First-principles data

HSEsol gives the (112̄0) surface of LaFe (#166) (5.9 Å thin film) a calculated band-gap energy of 0.00 eV.
DFT-PBEsol gives CoPt₃Se₆ (#148) a mean density of states in a window of roughly ±0.4 eV centred on E_F of 0.488 states/eV per atom, a Hill-averaged shear modulus G_H of 24.99 GPa, a Hill-averaged Young's modulus of 66.03 GPa, a second-order elastic constant C11 of 144.4 GPa, a second-order elastic constant C12 of 67.04 GPa and a second-order elastic constant C13 of 44.75 GPa.
r²SCAN+rVV10 predicts that the (1 1 0) surface of quaternary Heusler TiFeCoSn (8.5 Å thin film) (remark: doubtful) has a γ_surf of 1.95 J m-2.
MACE-MPA-0 (machine-learned potential) predicts that Nb₁₂Al₅SiC₆ (#189) has a V/N of 14.6 Å^3/atom.
DFT-HSE06 gives scandium substituting for molybdenum (Sc_{Mo}) (6-fold site) in Mo₃B₂ (#127) (1 out of 18) a ΔE_sub of -0.76 eV.
SOGGA gives phosphorus substituting for oxygen (P_{O}) (site 2 of 4) in scandium tantalate (#31) (1 out of 16) a M_tot per cell of 1 Bohr magnetons and a highest spin magnetic moment among all atomic sites of 0.336 Bohr magnetons.
DFT-r2SCAN gives the (0 1 0) surface of Mg₃S₂Se (#71) (13.2 Å thin film) an electron affinity χ of 2.58 eV.
DFT-PBEsol gives CsK₂InBr₄ (#139) an average electronic part of the relative permittivity of 3.433 and a directionally averaged long-wavelength refractive index of 1.853.
HSE12s gives Ni₆CoPt (#187) (remark: doubtful: the cell isn't fully relaxed) a V/N of 12.9 Å^3/atom.
DFT-PBEsol gives Au₄GeSb₃ (#221) a mean density of states in a window of roughly ±0.4 eV centred on E_F of 0.454 states/eV per atom.
DFT-PBEsol gives the (0 1 0) surface of Ba₂PtPd (#11) (6.9 Å thin film) a calculated band-gap energy of 0.00 eV.
DFT-HSE06 gives Ga₇N₃As₄ (#146) a V/N of 17.0 Å^3/atom.
r²SCAN+SOC predicts that Sc3AuAl2 (P4/mmm) has a V/N of 19.3 Å^3/atom.
DFT-HSE06 predicts that CsRbAg6Te4 (C2/m) has a B_0 of 9 GPa.
RS-DDH predicts that Sr2CoNbO6 (Fm-3m) has a calculated maximum gap around the Fermi energy of 3.641 eV and a calculated HOMO-LUMO gap of 3.641 eV.
DFT-r2SCAN predicts that a slab model of the (112̄0) surface of gadolinium diboride (around 8 angstroms thick, outermost gadolinium swapped out for hafnium) has a mean density of states in a window of roughly ±0.2 eV centred on E_F of 0.504 states/eV per atom, a spin polarization ratio near the Fermi energy of -6.75 % and a highest spin magnetic moment among all atomic sites of 7.104 Bohr magnetons.
DFT (LDA) predicts that carbon substituting for nitrogen (C_{N}) in Ti₂GaN MAX phase (25% C doping) has a mean density of states in a window of roughly ±0.4 eV centred on E_F of 0.432 states/eV per atom.
DFT-HSE06 predicts that the (1 0 0) surface of ordered Mg₀.₅Zn₀.₅O (#51) (19.1 Å thin film) has an electron affinity χ of 2.02 eV.
ωB97X predicts that germanium substituting for arsenic (Ge_{As}) in Fr₃Cu₃As₂ (#166) (1 out of 8) (remark: doubtful) has a calculated maximum gap around the Fermi energy of 4.955 eV.
DFT-HSE06 predicts that a neutral tin-on-selenium antisite defect (Sn_{Se}) (site 2 of 3) in Pb₃SnSe₄ (#31) (32-atom simulation cell) has a calculated HOMO-LUMO gap of 0.000 eV.
DFT-r2SCAN gives a slab model of the (110) surface of Nb₃Au₂ (~10 Å thick) a workfunction of 4.69 eV.
DFT-HSE06 predicts that Au substituting for Ru in LaRu2Ga2 (I4/mmm) (1 in 10) has a ΔE_sub of -0.68 eV.
DFT-r2SCAN predicts that AgAu5In4Sb4 (P-1) has a calculated density of 10.02 g cm⁻³, a ⟨d_NN⟩ of 2.751 Å, an a of 6.863 Å, a b-axis lattice constant of 6.874 Å, a unit-cell edge length c of 8.235 Å and an average bond length from Au to its 7 closest atoms of 2.853 Å.
r²SCAN+rVV10 predicts that the (1 0 0) surface of orthorhombic silver indium selenide (7.3 Å thin film) has a γ_surf of 0.40 J m-2.